DFT results

Formula	Method	Remark	Result
crystalline Zr3NbC4/alumina	r²SCAN with HSE06 band edges	a learned potential made the glass; doubtful	Schottky barrier to the valence band 4.31 eV
4H-SiC with a Zn0.9Sc0.1O1.05 overlayer	r²SCAN with hybrid band edges	a learned potential made the glass	ΔE_v (barrier for holes) 1.783 eV
crystalline Ti3VN4/hafnium oxide, with 7 interfacial O atoms per nm²	r²SCAN with HSE06 band edges	a learned potential made the glass; doubtful	Schottky barrier to the valence band 2.387 eV
crystalline HfLu/zirconia	r²SCAN with HSE06 band edges	a learned potential made the glass; doubtful	Schottky barrier to the valence band 4.296 eV
4H-SiC with a Hf0.5Si0.5O1.22N0.52 overlayer	r²SCAN with hybrid band edges	a learned potential made the glass	ΔE_v (barrier for holes) 1.347 eV
Sr3Ru/zirconia	r²SCAN with HSE06 band edges	a learned potential made the glass; doubtful	Schottky barrier to the valence band 4.352 eV
single-layer bismuth oxybromide in contact with gallium(010)	r²SCAN+rVV10 with HSE06 band edges	this method failed a lab check: a barrier's change between two contacts, against spectra	Schottky barrier to the valence band 3.34 eV
crystalline MoTaN2/hafnium silicate, with 4.5 interfacial O atoms per nm²	r²SCAN with HSE06 band edges	a learned potential made the glass; doubtful	Schottky barrier to the valence band 3.732 eV